First-principles data

When the reaction Al(N(CH3)2)2(Cp)* → Al(N(CH3)2)2* + (Cp)* on Al/Cu-terminated η2-CuAl(001) (axes b < c < a) is calculated with rev-vdW-DF2 (remark: the barrier may be too low, as DFT didn't follow the whole path), the Al-C distance in the transition state (breaking bond) is 2.93 Å, the magnitude of the transition state's imaginary frequency (rigid slab) is 27 cm-1, the net Bader charge on the adsorbate in the transition state is -0.62 e and the zero-point correction to the forward barrier is -0.02 eV.
When Al(N(CH₃)₂)2(Cp)* → Al(N(CH₃)₂)2* + (Cp)* on the Al/Ru-terminated RuAl(110) surface is calculated with rev-vdW-DF2, the Al-C distance in the transition state (breaking bond) is 2.85 Å, the magnitude of the transition state's imaginary frequency (rigid slab) is 166 cm-1, the net Bader charge on the adsorbate in the transition state is -0.26 e and the zero-point correction to the forward barrier is -0.07 eV.
When the dissociation of adsorbed AlH(CH₃)₂ into adsorbed AlH(CH₃) and CH₃ on the Al/Ir-terminated IrAl(110) surface bearing 2.9 PF₃ per nm² (1.02 nm² surface supercell) is calculated with rev-vdW-DF2 (remark: the layer rearranges into a higher form than its reference, and a lower one may exist), the Al-C distance in the transition state (breaking bond) is 2.88 Å, the magnitude of the transition state's imaginary frequency (rigid slab) is 37 cm-1, the net Bader charge on the adsorbate in the transition state is 0.54 e and the zero-point correction to the forward barrier is -0.03 eV.
We ran rev-vdW-DF2 on the reaction Al(CH3CH(CH2)CH3)* → Al* + CH3CH(CH2)CH3* on Al/Cu-terminated θ-CuAl2(101) and found that its Al-C distance in the transition state (breaking bond) is 2.37 Å, its magnitude of the transition state's imaginary frequency (rigid slab) is 58 cm-1, its net Bader charge on the adsorbate in the transition state is -0.31 e and its zero-point correction to the forward barrier is -0.04 eV.